Calculated properties

compound; system; functional; remark; thermodynamic transition level ε(+2/0) referenced to the valence band maximum of monoclinic HfO2 [eV]; energy of the monoclinic HfO2 CBM above the (+2/0) defect transition level [eV]; thermodynamic charge-state transition energy (+2/0) measured from the valence band top of amorphous SiO2 [eV]; thermodynamic transition level (+2/0), energy below the conduction band minimum of amorphous SiO2 [eV]
O vacancy near the interface of monoclinic-phase HfO2(001) on an amorphous SiO2 layer; a-SiO2 side, 6.2 Å from interface 2, site with 2 Si nearest neighbors; HSE06; "one site in one model; includes a wider rearrangement of the stack; not converged with the cell's size; this method missed its lab check"; 2.71; 2.97; 3.31; 4.17